Computed values

| Compound | Symmetry | Method | Remark | Result |
|---|---|---|---|---|
| CdRhNiTl | F-43m, No. 216 | MACE-MPA-0 (machine-learned potential) | - | shear modulus (Hill average) 27.82 GPa; Young's modulus (Hill average) 77.48 GPa; elastic constant C11 132.7 GPa; elastic constant C12 114.2 GPa; elastic constant C44 55.77 GPa; Poisson's ratio (Hill average) 0.393 |
| Ta<sub>2</sub>Nb<sub>4</sub>C<sub>3</sub>N<sub>3</sub> | P3m1, No. 156 | MACE-MPA-0 (machine-learned potential) | - | shear modulus (Hill average) 146.4 GPa; Young's modulus (Hill average) 381.2 GPa; elastic constant C11 558.9 GPa; elastic constant C12 226.4 GPa; elastic constant C13 218.6 GPa; elastic constant C33 454.2 GPa |
| Sc<sub>3</sub>Rh<sub>3</sub>Ge<sub>2</sub>Si | P-62m, No. 189 | MACE-MPA-0 (machine-learned potential) | - | shear modulus (Hill average) 69.05 GPa; Young's modulus (Hill average) 178.6 GPa; elastic constant C11 246.9 GPa; elastic constant C12 102.0 GPa; elastic constant C13 111.4 GPa; elastic constant C33 171.5 GPa |
| V<sub>5</sub>MoNi<sub>2</sub> | P-4m2, No. 115 | PET-OMat-S (machine-learned potential) | - | shear modulus (Hill average) 92.57 GPa; Young's modulus (Hill average) 240.0 GPa; highest zone-centre vibration of the computed cell 348.4 cm⁻¹; energy of mixing from V3Ni and Mo3Ni in the Pm-3n structure -10.01 meV/atom; Poisson's ratio (Hill average) 0.296; longitudinal speed of sound in a polycrystal 6.540 km/s |
| In2GaAlSb2AsP | Cm | GGA-PBEsol | - | shear modulus (Hill average) 29.84 GPa; Young's modulus (Hill average) 76.12 GPa; highest zone-centre vibration of the computed cell 347.2 cm⁻¹; energy of mixing from In2GaAlAs3P and In2GaAlSb3P in the Cm structure -0.148 meV/atom; Poisson's ratio (Hill average) 0.276; Vickers hardness (empirical estimate) 4.506 GPa |
| ZnSiN<sub>2</sub> | R3m, No. 160 | PET-OMat-S+D3(BJ) (machine-learned potential) | - | shear modulus (Hill average) 92.46 GPa; Young's modulus (Hill average) 235.6 GPa; elastic constant C11 320.4 GPa; elastic constant C12 108.1 GPa; elastic constant C13 85.59 GPa; elastic constant C33 365.1 GPa |
| HfSi<sub>6</sub>C<sub>2</sub>Ge<sub>5</sub> | R3m, No. 160 | MACE-MPA-0 (machine-learned potential) | - | shear modulus (Hill average) 29.11 GPa; Young's modulus (Hill average) 78.35 GPa; elastic constant C11 131.7 GPa; elastic constant C12 66.36 GPa; elastic constant C13 55.01 GPa; elastic constant C33 146.1 GPa |
| Sr2AuAs | R-3m | MACE-MPA-0 (machine-learned potential) | - | shear modulus (Hill average) 12.69 GPa; Young's modulus (Hill average) 33.54 GPa; energy relative to the Fm-3m structure 54.83 meV/atom; Poisson's ratio (Hill average) 0.321; longitudinal speed of sound in a polycrystal 2.917 km/s; transverse speed of sound in a polycrystal 1.497 km/s |
| BaNiZnCl<sub>6</sub> | P312, No. 149 | GGA-PBEsol | - | shear modulus (Hill average) 13.94 GPa; Young's modulus (Hill average) 37.37 GPa; elastic constant C11 65.17 GPa; elastic constant C12 32.95 GPa; elastic constant C13 28.89 GPa; elastic constant C33 46.13 GPa |
| ZnHgC<sub>4</sub>N<sub>4</sub>Se<sub>3</sub>S | P1, No. 1 | MACE-MPA-0 (machine-learned potential) | doubtful: it relaxed to a cell whose proportions differ from the given one's by over 8% | shear modulus (Hill average) 2.79 GPa; Young's modulus (Hill average) 7.47 GPa; Poisson's ratio (Hill average) 0.341; longitudinal speed of sound in a polycrystal 1.951 km/s; transverse speed of sound in a polycrystal 0.958 km/s; elastic Debye temperature 109.6 K |
| LaPdSi | P-6m2, No. 187 | MACE-MPA-0 (machine-learned potential) | - | shear modulus (Hill average) 25.66 GPa; Young's modulus (Hill average) 68.90 GPa; elastic constant C11 125.3 GPa; elastic constant C12 77.23 GPa; elastic constant C13 54.56 GPa; elastic constant C33 74.00 GPa |
| SrCa<sub>3</sub>TeS<sub>3</sub> | Amm2, No. 38 | PET-MAD-S 1.6 (machine-learned potential) | - | shear modulus (Hill average) 34.02 GPa; Young's modulus (Hill average) 83.64 GPa; highest zone-centre vibration of the computed cell 264.7 cm⁻¹; energy of mixing from SrCa3S4 and SrCa3Te4 in the Cmmm structure 56.70 meV/atom; Poisson's ratio (Hill average) 0.229; longitudinal speed of sound in a polycrystal 5.358 km/s |
| Sr<sub>2</sub>Mg<sub>2</sub>Pt<sub>2</sub>Si<sub>3</sub>Ge | C2, No. 5 | GGA-PBEsol | - | shear modulus (Hill average) 53.00 GPa; Young's modulus (Hill average) 131.9 GPa; Poisson's ratio (Hill average) 0.245; longitudinal speed of sound in a polycrystal 4.854 km/s; transverse speed of sound in a polycrystal 2.822 km/s; elastic Debye temperature 347.9 K |
| LaAuOS | Cmme, No. 67 | MACE-MPA-0+D3(BJ) (machine-learned potential) | - | shear modulus (Hill average) 40.20 GPa; Young's modulus (Hill average) 104.3 GPa; Poisson's ratio (Hill average) 0.297; longitudinal speed of sound in a polycrystal 4.019 km/s; transverse speed of sound in a polycrystal 2.161 km/s; elastic Debye temperature 271.5 K |
| Sc<sub>2</sub>S<sub>2</sub>Te | Immm, No. 71 | PET-OMAD-S (machine-learned potential) | - | shear modulus (Hill average) 32.23 GPa; Young's modulus (Hill average) 79.50 GPa; Poisson's ratio (Hill average) 0.233; longitudinal speed of sound in a polycrystal 4.889 km/s; transverse speed of sound in a polycrystal 2.884 km/s; elastic Debye temperature 329.2 K |
| Tl2BaSn2Te4 | C2/m | GGA-PBEsol | - | shear modulus (Hill average) 13.50 GPa; Young's modulus (Hill average) 34.83 GPa; Poisson's ratio (Hill average) 0.290; longitudinal speed of sound in a polycrystal 2.570 km/s; transverse speed of sound in a polycrystal 1.396 km/s |